Calculations on a surface Al atom (bonded to 3 O, and to Se of the adsorbate; 0.3 Å above the adsorbate-free surface's top heavy atom) beside intact adsorbed H2Se on clean (0001)-oriented α-Al2O3 surface (coverage = 0.73/nm2) with HSE06 ΔSCF on r2SCAN+rVV10 geometries (remark: its lab check passed, but had no case like this; at best metastable, as a reacted form is lower) yield an Al 2p3/2 CLS relative to the substrate component of -0.08 eV. Calculations on a surface Al atom (bonded to 3 N, and to O of the adsorbate; level with the adsorbate-free surface's top heavy atom; Al-N 1.78 to 1.92 Å, Al-adsorbate O 1.82 Å) beside intact adsorbed W(CO)6 on clean AlN(10-10) slab (coverage = 1.08/nm2) with HSE06 ΔSCF on r2SCAN+rVV10 geometries (remark: its lab check passed, but had no case like this; at best metastable, as a reacted form is lower; a bond of the surface opens) yield an Al 2p3/2 CLS relative to the substrate component of 0.07 eV. With RPBE ΔSCF on r2SCAN+rVV10 geometries, we obtain for an Al atom (bonded to 4 Cl) of intact adsorbed Al2Cl6 on bare Cu(111) surface (coverage = 1.14/nm2) (remark: not checked against measurements; partly dissociated, with a bond stretched by over 18%; at best metastable, as a reacted form is lower) a work-function-corrected Al 2p3/2 binding energy shift vs. Al with 4 bonded Cl neighbours in Al2Cl6 vapour (Φ of the adsorbate-free surface added) of -2.53 eV.